Calculated properties

Compound; System; Method; Mean length of the stretching bonds [Å]; Cartesian force constant between the bond's two atoms (along the bond) [eV/Å²]
α-cristobalite SiO2(101) with 4.9 single silanols per nm²; band of the antisymmetric C-H stretch of CH3 bonded to C (2 modes per cell) at the reacting site before the step O-Hf(NEtMe)(OH)2* + H2O → O-Hf(OH)3* + HNEtMe (earlier: Hf(NEtMe)4 binds at O-H and loses NEtMe as HNEtMe, then H2O replaces the grafted group's NEtMe with OH, releasing HNEtMe (twice)), 1.6 nm² cell; r2SCAN+rVV10; 1.093; 29.8